A surface Ir atom (bonded to 9 Ir, and to I of the adsorbate; level with the adsorbate-free surface's top heavy atom; one of 6 alike) beside reacted TiI4 (split into I2Ti (on Ir) and 2 × I (on Ir)) on clean Ir(111) (surface coverage 0.98 nm⁻²) was studied in r2SCAN on r2SCAN+rVV10 geometries (remark: other products may be lower), where its Bader atomic charge q(Ir) in the electronic ground state equals -0.05 e, its Bader charge of Ir with the core hole (hole charge included) equals -0.20 e and its CLS_max − CLS_min for Ir 4f7/2 over like atoms (initial state) equals 0.10 eV.